Calculated properties

| crystal | method | remark | result |
|---|---|---|---|
| amorphous Dy2Si2O7 on GaN | r2SCAN with hybrid band edges | a learned potential made the glass; this method failed a lab check: barrier for electrons; 4f levels left out | electron barrier 2.945 eV |
| O-terminated diamond(111) with a Li overlayer | r2SCAN with HSE06 band edges | this method failed its lab check | electron barrier 4.32 eV; hole barrier 0.97 eV |
| Re(10-11) contact to AgAuF4(101) | r2SCAN+rVV10 with HSE06 band edges | this method failed a lab check: a barrier's change between two metals on one substrate | electron barrier 1.00 eV; hole barrier 1.30 eV |
| BAs(001) with a ScCo overlayer | r2SCAN with HSE06 band edges | this method failed its lab check | electron barrier 1.04 eV; hole barrier 0.72 eV |
| amorphous Al0.5Hf0.5O1.5N0.17/4H-SiC insulator-semiconductor interface | r2SCAN with hybrid band edges | a learned potential made the glass; this method failed a lab check: barrier for electrons | electron barrier 0.97 eV |
| Si(111) with a Hf5Si3 overlayer, with interfacial Y | r2SCAN with HSE06 band edges | this method failed its lab check | electron barrier 0.36 eV; hole barrier 0.76 eV |
| Ti5Se4(110) contact to KH(100) | r2SCAN+rVV10 with HSE06 band edges | this method failed a lab check: a barrier's change between two metals on one substrate | electron barrier 1.73 eV; hole barrier 2.77 eV |
| FePt(001) contact to La2O2S(01-11) | r2SCAN+rVV10 with HSE06 band edges | this method failed a lab check: a barrier's change between two metals on one substrate | electron barrier 1.00 eV; hole barrier 3.08 eV |